* tetragonal LiBe2AlTe4 (I-42m, No. 121): r2SCAN+rVV10 formation energy -0.6 eV atom⁻¹
* monoclinic Mo2Zn2Al7 (C2/m, No. 12): r²SCAN formation energy -0.2 eV atom⁻¹
* orthorhombic potassium copper phosphate (Cmce, No. 64): r2SCAN+U formation energy -2.1 eV atom⁻¹
* rhombohedral HfV(PO4)3 (R3c, No. 161): r²SCAN formation energy -2.6 eV atom⁻¹
* Ag5GaAl (Cmcm): r²SCAN formation energy 0.0 eV atom⁻¹
* Cu7Zn4Al (P-1): r²SCAN formation energy -0.1 eV atom⁻¹
* tetragonal V4WFe5 (P4/mmm, No. 123): r²SCAN formation energy 0.0 eV atom⁻¹
* monoclinic Ca3Au3Si (C2/m, No. 12): r²SCAN formation energy -0.8 eV atom⁻¹
* rhombohedral Rh3PdPt3 (R-3, No. 148): r²SCAN formation energy 0.0 eV atom⁻¹
* tetragonal FeCoGa2 (P4/mmm, No. 123): r²SCAN formation energy -0.1 eV atom⁻¹
* monoclinic C4H6N7NaO2 (P21/c, No. 14): r2SCAN+rVV10 formation energy -0.3 eV atom⁻¹
* tetragonal Ba4AlAs4 (P42/nmc, No. 137): r2SCAN+rVV10 formation energy -1.2 eV atom⁻¹